Simulation summary

[r2SCAN] RhSbP (space group P21/c, monoclinic): formation energy from the elements = -0.63 eV/atom
[r2SCAN+rVV10] BaSrAuN (space group Cmcm, orthorhombic): magnetic moment = 0.00 μB per atom
[r2SCAN+rVV10] PuSeI (space group Pmmn, orthorhombic): volume = 37.0 Å³/atom
[HSE06] Cs2Hg3F6 (space group I4/mmm, tetragonal): theoretical bandgap = 2.38 eV
[r2SCAN+U] MnTiVO4 (space group P4122, tetragonal): largest local moment = 4.02 Bohr magnetons, magnetic polarization J = 0.00 T
[PBEsol+DMFT at 600 K, paramagnetic] Ac2MnTcO6 (space group Fm-3m, cubic), double counting: following, kelvin: 600: PM-phase electronic gap within DMFT = 2.0 eV, largest screened local moment along one axis from paramagnetic DMFT = 4.7 Bohr magnetons, largest instantaneous local magnetic moment along one axis from DMFT = 4.76 Bohr magnetons
[r2SCAN] NiAs-type RhBi (space group P63/mmc): formation energy from the elements = -0.18 eV/atom
[r2SCAN] Gd2Ta3N5 (space group P63/mmc, hexagonal): largest local moment = 6.87 Bohr magnetons, magnetic polarization J = 1.37 T, magnitude of the spin polarisation P at the Fermi energy = 79 %, energy gain of the FM state over the most stable alternative spin configuration = 4 meV per magnetic atom